Ti2MnSi3 in P63/mmc | DFT (r2SCAN) | modulus of rigidity (G): 113 GPa | Young's modulus: 277 GPa | Poisson's ratio: 0.22 | crystal density: 4.98 g/cm³ | bulk modulus (K): 168 GPa | AU: 0.06
Al8 Ir4 Sc3 in Fm-3m | DFT (r2SCAN) | modulus of rigidity (G): 86.1 GPa | Young's modulus: 219 GPa | Poisson's ratio: 0.27 | crystal density: 7.91 g/cm³ | bulk modulus (K): 160 GPa | AU: 0.44
NiAs-type titanium arsenide | DFT (r2SCAN) | modulus of rigidity (G): 72.6 GPa | Young's modulus: 183 GPa | Poisson's ratio: 0.26 | crystal density: 5.78 g/cm³ | bulk modulus (K): 123 GPa | AU: 0.99
Cl10 Mn3 Rb4 in I4/mmm | r²SCAN+U+rVV10 | modulus of rigidity (G): 14.2 GPa | Young's modulus: 36.9 GPa | Poisson's ratio: 0.30 | crystal density: 3.13 g/cm³ | bulk modulus (K): 30.9 GPa | AU: 0.67
Gd2 Hf1 O5 in Cmcm | DFT (r2SCAN) | modulus of rigidity (G): 44.7 GPa | Young's modulus: 122 GPa | Poisson's ratio: 0.36 | crystal density: 7.42 g/cm³ | bulk modulus (K): 148 GPa | AU: 3.1
HfNbC in Pmn21 | DFT (r2SCAN) | modulus of rigidity (G): 109 GPa | Young's modulus: 278 GPa | Poisson's ratio: 0.28 | crystal density: 10.3 g/cm³ | bulk modulus (K): 205 GPa | AU: 1.2
C12H15ClN2OS in P-1 | r²SCAN+rVV10 | modulus of rigidity (G): 5.0 GPa | Young's modulus: 13.3 GPa | Poisson's ratio: 0.31 | crystal density: 1.42 g/cm³ | bulk modulus (K): 11.1 GPa | AU: 2.6
Y6Rh5Ga in Immm | DFT (r2SCAN) | modulus of rigidity (G): 37.1 GPa | Young's modulus: 99.6 GPa | Poisson's ratio: 0.34 | crystal density: 7.57 g/cm³ | bulk modulus (K): 107 GPa | AU: 0.01
Na4 S8 Sn3 in C2/c | DFT (r2SCAN) | modulus of rigidity (G): 13.0 GPa | Young's modulus: 34.2 GPa | Poisson's ratio: 0.32 | crystal density: 3.19 g/cm³ | bulk modulus (K): 29.8 GPa | AU: 1.5; vs expt.: density 3.23 g/cm³ (monoclinic)
C3 Cd1 Cs1 N3 S3 in P21/c | DFT (r2SCAN) | modulus of rigidity (G): 6.6 GPa | Young's modulus: 16.6 GPa | Poisson's ratio: 0.27 | crystal density: 2.81 g/cm³ | bulk modulus (K): 11.2 GPa | AU: 1.6
Mo2 Ni1 Ti3 in P4/mmm | DFT (r2SCAN) | modulus of rigidity (G): 30.2 GPa | Young's modulus: 85.7 GPa | Poisson's ratio: 0.42 | crystal density: 7.29 g/cm³ | bulk modulus (K): 174 GPa | AU: 1.5
Y2IrZn in P21/m | DFT (r2SCAN) | modulus of rigidity (G): 24.1 GPa | Young's modulus: 66.1 GPa | Poisson's ratio: 0.37 | crystal density: 8.12 g/cm³ | bulk modulus (K): 83.9 GPa | AU: 0.46